Calculated properties

Q: What does DFT (r2SCAN) give for Hf₂Zr₂CN₂ (P2) (periodic 2/2 multilayer)?
A: The atomic volume is 13.8 Å³/atom.

Q: What does GFN1-xTB (tight binding) give for joséite-B (Bi₄Te₂S) (remark: doubtful: it relaxed to a cell whose proportions differ from the given one's by over 8%)?
A: The atomic volume is 28.9 Å³/atom.

Task: estimate the SevenNet-0 (machine-learned potential) result for ZrTiPt₂Si₄ (C2/m) (periodic 2/2 multilayer) (remark: doubtful: it relaxed to a cell whose proportions differ from the given one's by over 8%).
Answer: atomic volume 15.8 Å³/atom

Q: What does r²SCAN+D3(BJ) give for NbSeSH (R3m) (1 + 1 superlattice)?
A: The atomic volume is 15.8 Å³/atom.

Task: estimate the PET-OMat-S (machine-learned potential) result for TaTiNb₄Mo₆ (Cmmm) (periodic 2/2 multilayer).
Answer: atomic volume 16.7 Å³/atom

Task: estimate the DFT-PBEsol result for MoPt₂Pd₂ (C2/m).
Answer: atomic volume 14.7 Å³/atom

Q: What does DFT (r2SCAN) give for TiV₃ (P4/nmm)?
A: The atomic volume is 14.3 Å³/atom.

Task: estimate the optPBE-vdW result for Ba₂SbSnP (P2₁/m).
Answer: atomic volume 38.5 Å³/atom

Task: estimate the DFT (r2SCAN) result for ordered Ti₃Te₀.₅S₀.₅ (Amm2) (periodic 1/1 multilayer).
Answer: atomic volume 16.8 Å³/atom

Task: estimate the HISS result for ordered PbSe₀.₅S₀.₅ (P4/mmm) (periodic 3/3 multilayer).
Answer: atomic volume 27.8 Å³/atom

Task: estimate the PET-OMat-S (machine-learned potential) result for Ti₃NbCu₂ (P4/mmm).
Answer: atomic volume 15.6 Å³/atom

Q: What does HSE06+D3 give for Janus SnSeS (periodic 1/1 multilayer)?
A: The atomic volume is 25.0 Å³/atom.